Calculated properties

* Cu16Cd7BeSi8S32 (Cm): HSE ρ 4.15 g cm⁻³, energy above the convex hull of competing phases 10 meV/atom
* trigonal BaZn$_{2}$As$_{2}$ (barium zinc arsenide) (P-3m1, trigonal): r²SCAN ρ 5.76 g cm⁻³, energy above the convex hull of competing phases 40 meV/atom, E$_{coh}$ 2.94 eV per atom
* hexagonal Ga$_{4}$SiC$_{4}$ (P6$_{3}$mc, hexagonal): r²SCAN ρ 5.51 g cm⁻³, energy above the convex hull of competing phases 411 meV/atom, E$_{coh}$ 4.82 eV per atom
* orthorhombic intermetallic YPtCu (Imm2, orthorhombic): r2SCAN+rVV10 ρ 10.40 g cm⁻³, energy above the convex hull of competing phases 77 meV/atom, E$_{coh}$ 5.65 eV per atom, DOS(E$_{F}$) 0.45 per eV per atom
* Sc6Co5Ru (Immm): r²SCAN ρ 5.89 g cm⁻³, energy above the convex hull of competing phases 10 meV/atom, E$_{coh}$ 4.85 eV per atom, DOS(E$_{F}$) 0.26 per eV per atom
* hexagonal intermetallic YPdIn (P-62m, hexagonal), non-spin-polarized: r²SCAN ρ 7.88 g cm⁻³, E$_{coh}$ 4.45 eV per atom, DOS(E$_{F}$) 0.754 per eV per atom
* MnZrO3 (R-3): r2SCAN+U ρ 5.23 g cm⁻³, energy above the convex hull of competing phases 40 meV/atom
* hexagonal intermetallic YCoNi$_{4}$ (P-6m2, hexagonal): r²SCAN ρ 7.93 g cm⁻³, energy above the convex hull of competing phases 63 meV/atom, E$_{coh}$ 4.78 eV per atom, DOS(E$_{F}$) 1.01 per eV per atom
* cubic intermetallic Y$_{31}$RuAg$_{32}$ (Im-3m, cubic): r²SCAN ρ 6.96 g cm⁻³, energy above the convex hull of competing phases 28 meV/atom, E$_{coh}$ 3.83 eV per atom, DOS(E$_{F}$) 0.62 per eV per atom
* monoclinic CdCu$_{2}$GeTe$_{3}$Se (Cm, monoclinic): r2SCAN+rVV10 ρ 6.00 g cm⁻³, energy above the convex hull of competing phases 25 meV/atom, E$_{coh}$ 3.22 eV per atom
* monoclinic K$_{3}$GaSe$_{3}$ (potassium gallium selenide) (P2$_{1}$/c, monoclinic): r²SCAN ρ 3.21 g cm⁻³, energy above the convex hull of competing phases -19 meV/atom, E$_{coh}$ 3.13 eV per atom
* L10 PtNi (P4/mmm, tetragonal), non-spin-polarized: r²SCAN ρ 16.31 g cm⁻³, E$_{coh}$ 5.23 eV per atom, DOS(E$_{F}$) 1.88 per eV per atom
* rhombohedral ScGeTe$_{3}$ (R-3, rhombohedral): r2SCAN+rVV10 ρ 5.34 g cm⁻³, energy above the convex hull of competing phases -25 meV/atom, E$_{coh}$ 3.91 eV per atom
* HgTl2Te (R-3m): r2SCAN+rVV10 ρ 9.53 g cm⁻³, energy above the convex hull of competing phases 23 meV/atom, E$_{coh}$ 2.22 eV per atom
* MgFe3Cr8O16 (P-4m2): HSE ρ 4.91 g cm⁻³, energy above the convex hull of competing phases 0 meV/atom
* ZrW31 (Fm-3m): r²SCAN ρ 18.74 g cm⁻³, energy above the convex hull of competing phases 17 meV/atom, E$_{coh}$ 7.89 eV per atom, DOS(E$_{F}$) 0.31 per eV per atom